compound & symmetry & method & remark & enthalpy of formation [eV atom⁻¹] \\
\hline
tetragonal ScBaLiAs2 & I-4m2 & GGA-PBEsol & - & -1.12 \\
tetragonal Cu6AgIr & P4/mmm & HSE & doubtful: it includes the strain energy of another functional's geometry & 0.10 \\